When rhombohedral SiSTe [R-3m] is calculated with rVV10, the formation enthalpy is -0.11 eV per atom. When Sc2Si [Cmcm] is calculated with PBEsol, the formation enthalpy is -0.63 eV per atom.